DFT results

At the LAK on r2SCAN geometries level, an O atom (bonded to 3 In and 1 Zn; 2.98 Å from the defect) at an O vacancy holding one H (charge -1; as H on metal; the missing O was bonded to 3 In; nearest metals In at 1.9 Å, In at 1.9 Å, In at 2.0 Å, Zn at 2.9 Å and Ga at 3.5 Å) in a-InGaZnO$_{4}$ obtained at a quenching rate of 3 K ps⁻¹ (remark: such values missed their lab check; a learned potential made the glass; metals trap two of the electrons, and in HSE06 such forms are almost never as stable as charge +1; includes a lasting rearrangement of the glass) shows an electric quadrupole coupling constant C_Q of the O-17 nucleus of -3.18 MHz.